{"compound": "ordered Hf0.5Zr0.5O2", "space_group": "Pc", "system": "C dopant on an O site paired with a C dopant on an O site, polar orthorhombic phase, Hf and Zr in alternate (001) planes, charge +1, spin 1/2, on the O site with 2 Hf and 2 Zr at a mean 2.19 Å and the O site with 2 Hf and 2 Zr at a mean 2.19 Å, about C1 symmetry, nucleus: Zr with 5 O at 2.04 to 2.25 Å and 2 C at 2.24 to 2.27 Å, 2.24 Å from the atom with the most spin", "method": "PBEsol on HSE06 geometries", "remark": "hardly checked against measurements for such a metal; this charge is never the stable one; the orbital term is left out, and may be large; the isotropic part lacks core polarization", "axial hyperfine parameter b of ⁹¹Zr (defined by A∥ = a + 2b) [MHz]": -9.21}
{"compound": "monoclinic ZrO2", "space_group": "P21/c", "system": "La on Zr's site next to N on O's site, charge -1, spin 1/2, on the O site with 4 Zr at a mean 2.21 Å, about C1 symmetry, nucleus: Zr with 6 O at 2.05 to 2.36 Å and 1 N at 2.19 Å, 2.19 Å from the atom with the most spin", "method": "hybrid DFT (HSE06)", "remark": "this charge is never the stable one; the isotropic part lacks core polarization", "axial hyperfine parameter b of ⁹¹Zr (defined by A∥ = a + 2b) [MHz]": -1.10}